Computed values

With DFT-PBE, we obtain for Sr2HfSnO6 (C2/m) (at 4.5 GPa) an atomic volume of 13.4 Å³/atom.

Calculations on orthorhombic Zr$_2$TiPb$_3$O$_9$ (Cmmm) with DFT-PBEsol yield an atomic volume of 13.6 Å³/atom.

Calculations on monoclinic Al$_3$ScN$_4$ (Cm) with PET-MAD-S 1.6 (machine-learned potential) yield an atomic volume of 11.4 Å³/atom.

With PET-OMat-S (machine-learned potential), we obtain for monoclinic Cu$_2$AuAgLa$_4$Se$_8$ (P2) an atomic volume of 24.9 Å³/atom.